First-principles data

With DFT-r2SCAN, we obtain for a B2 InRh(110) slab a hydrogen adsorption energy calculated with the r²SCAN functional of -0.44 eV, a sulfur adsorption energy calculated with the r²SCAN functional of -1.158 eV and a r2SCAN-calculated ΔΔE_ads(H − S) of 0.72 eV.
Calculations on Li5As4 (space group C2/m, No. 12) with DFT-PBEsol yield a volume of 17 Å³/atom.
Calculations on AlGa7As8 (space group F-43m, No. 216) with DD-r²SCANH with spin-orbit coupling yield a calculated E_gap of 1.4 eV.
Calculations on AlCd2CuTe4 (space group Pmn21, No. 31) with DFT-HSE06 yield a calculated E_gap of 1.9 eV.
With DFT-r2SCAN, we obtain for Sc4As3 (space group I-43d, No. 220) a modulus of elasticity in shear of 48 GPa and a Young's modulus E of 123 GPa.
Calculations on Ba2GeTe2Se2 (space group P21/m, No. 11) with r²SCANh yield a calculated E_gap of 1.8 eV.
With DFT-r2SCAN, we obtain for TaTi3C4 (space group Pm-3m, No. 221) a mass per unit volume of 7.44 g/cc, a decomposition energy (negative if stable) of 0 meV/atom, an energy of cohesion of 7.51 eV atom⁻¹ and an electronic DOS g(EF) of 0.21 per eV per atom.
With DFT-r2SCAN, we obtain for B in an interstitial position in Gd2Si2O7 (space group P21/c, No. 14) a lattice volume expansion due to a single boron interstitial of 20.6 Å3 and a M_tot(host cell + one B atom) − M_tot(host cell) of 0.24 μ_B.
Calculations on a SnAl31(100) slab (space group Pm-3m, No. 221) with DFT-r2SCAN yield a surface formation energy of 0.9 J m-2.
Calculations on Cd3TeS2 (space group Cmc21, No. 36) with a calculation of effective masses (r²SCAN on HSE06's structure, without spin-orbit coupling) yield an electron DOS mass of 0.13 m0, a m*_DOS,h of 1.97 m0, a mean hole effective mass mh* of 1.38 m0, a smallest splitting between the lowest and next conduction bands near the conduction band minimum of 1.17 eV, a smallest principal value of the conduction-band effective mass tensor of 0.13 m0 and an electron effective mass in the heaviest direction of 0.15 m0.
With DFT-HSE06, we obtain for HfCuTlS3 (space group Cmcm, No. 63) a magnetization M of 0.0 μB per atom.
With DFT-r2SCAN, we obtain for the (20-21) surface of Sc3Rh2In3 (space group P-62m) a surface formation energy of 1.2 J m-2.
With r²SCAN+rVV10, we obtain for SnAu3Ba2 (space group Pmm2, No. 25) a bulk modulus K of 50 GPa.
Calculations on a cubic InN(331) slab with DFT-r2SCAN yield a surface formation energy of 1.8 J m-2.
With BEEF-vdW against the same mixture relaxed again, we obtain for Zr2RhGe2 (space group C2/m) (compare: mixture) a BEEF-vdW decomposition energy ΔEd (compound minus competing-phase mixture) of 36 meV/atom.
Calculations on α-AgSO4 (space group C2/c, No. 15) with r²SCAN+rVV10 yield a calculated E_gap of 0.5 eV.
With DFT-r2SCAN, we obtain for a GaFeMn(201) slab (space group Pnma, No. 62) a vacuum work function of 4.1 eV.
Calculations on InMg3La4 (space group Im-3m, No. 229) with DFT-r2SCAN yield a mean E_vac for a set of vacancies of 1.38 eV.
Calculations on a Re2ZnO8(0001) slab (space group P-3m1, No. 164) with HSE06, as a correction to r²SCAN+rVV10 yield a HSE06-calculated ionization energy (IE) of 10.04 eV and a HSE06 electron affinity of 4.57 eV.
With DFT-PBEsol, we obtain for InCu4Mg (space group F-43m, No. 216) a calculated E_gap of 0.0 eV.
With DFT-r2SCAN, we obtain for CaLiN (space group Pnma, No. 62) (remark: no self-trapped carrier was found) a stabilisation energy of the self-trapped hole relative to the delocalised hole of 0.00 eV.
Calculations on a MnNbB3(010) slab (space group Cmcm, No. 63) with DFT-r2SCAN (remark: on (010), next to Mn) yield an E_ads(dissociated H2O, adjacent fragments, r2SCAN) of -0.31 eV.
With DFT-r2SCAN, we obtain for an In3Hg2Ag3Te8(001) slab (space group P-4, No. 81) a surface formation energy of 0.1 J m-2.
With DD-r²SCANH with spin-orbit coupling, we obtain for TaBi3O7 (space group C2221, No. 20) a calculated E_gap of 3.4 eV.
With HSEsol, we obtain for SnBe7Mg8Te16 (space group P1, No. 1) (NSP calculation) a volume of 28 Å³/atom.
Calculations on a neutral O-site vacancy in NiMgSi2O6 (space group C2/c, No. 15) (O-rich limit) with r²SCAN+U yield a defect formation enthalpy ΔHf of 5.9 eV.
Calculations on P at the S position in Cd4HgS5 (space group R3m, No. 160) with the study of a defect (r²SCAN, against HSE06's band edges) yield a ΔEf of the defect at midgap under optimal growth conditions for its formation of 1.35 eV.
With DFT-r2SCAN, we obtain for a NiMg6(221) slab (space group Cmcm, No. 63) (NSP calculation) a surface formation energy of 0.9 J m-2.
Calculations on a SnNb(100) slab (space group P213, No. 198) with DFT-r2SCAN yield a r2SCAN-calculated energy of nondissociative adsorption of H2O of -0.67 eV.
With the study of a defect (r²SCAN, against HSE06's band edges, with one trapped carrier's self-interaction removed), we obtain for Ir at the Si position in 8H-SiC a ΔEf of the defect at midgap under optimal growth conditions for its formation of 4.44 eV.
Calculations on ZnHgMg2Se4 (space group I-42m, No. 121) with r²SCAN+rVV10 yield a volume of 26 Å³/atom.
Calculations on PbNi(BO3)2 (space group R-3) with DFT-HSE06 yield a calculated min. direct gap of 3.47 eV, a mass per unit volume of 6.39 g/cc and a decomposition energy (negative if stable) of 9 meV/atom.